ScHf2Zn3 (space group P4/mmm) / vdW-DF3-opt1 / density of states N(E) averaged over approximately EF ± 0.4 eV: 0.705 states/eV per atom
Zr4ZnN3 (space group P63/mmc), point defect Mg_Zn, 1 out of 6 / hybrid DFT (HSE06) / density of states N(E) averaged over approximately EF ± 0.4 eV: 0.307 states/eV per atom
Y6PtIn2 (space group P-62m) / r2SCAN+SOC / density of states N(E) averaged over approximately EF ± 0.4 eV: 1.225 states/eV per atom
Ti4SbN2S (space group P-6m2), neutral point defect v_N, 32-site supercell / DFT-LDA / density of states N(E) averaged over approximately EF ± 0.4 eV: 0.592 states/eV per atom
Zr2ZnSi (space group C2), point defect Hf_Zr (next to 3 Si and 4 Zn), 1 out of 14 / SOGGA / density of states N(E) averaged over approximately EF ± 0.4 eV: 0.653 states/eV per atom
Ta2TiSi3C6 (space group P3m1), point defect B_C (site 5 of 6), 1 out of 18 / DFT (r2SCAN) / density of states N(E) averaged over approximately EF ± 0.4 eV: 0.289 states/eV per atom
Rh3In3Ga (space group R-3m) / WC / density of states N(E) averaged over approximately EF ± 0.4 eV: 0.511 states/eV per atom
Zr2MnIr2NiAl2 (space group P-4m2), neutral point defect v_Ir (site 2 of 2), 32-site supercell / DFT (PBEsol) / density of states N(E) averaged over approximately EF ± 0.4 eV: 0.601 states/eV per atom / spin polarisation near the Fermi level: -12.84 % / total magnetization of the cell: 2.404 μB / highest spin moment of any atom: 2.779 μB
Y6Cu6TeSe2 (space group P-62m) / DFT (r2SCAN) / density of states N(E) averaged over approximately EF ± 0.4 eV: 0.590 states/eV per atom / Y2Cu2Te–Y2Cu2Se mixing energy (P-6m2 endmembers as reference): 5.860 meV atom⁻¹
linzhiite (iron disilicide), point defect Co_Si, 1 out of 16 / DFT (PBEsol) / density of states N(E) averaged over approximately EF ± 0.4 eV: 0.449 states/eV per atom / spin polarisation near the Fermi level: -2.75 % / total magnetization of the cell: 0.452 μB / highest spin moment of any atom: 0.312 μB
Y2BiO2 (space group I4/mmm), point defect Hf_Y, with 25% hafnium / HISS (remark: doubtful: the average over energy may be far from the value at the Fermi level itself, and can even change the other way) / density of states N(E) averaged over approximately EF ± 0.4 eV: 0.142 states/eV per atom
MgNi4P2 (space group P42/mnm), neutral point defect v_Ni, 28-site supercell / DFT (PBEsol) / density of states N(E) averaged over approximately EF ± 0.4 eV: 0.545 states/eV per atom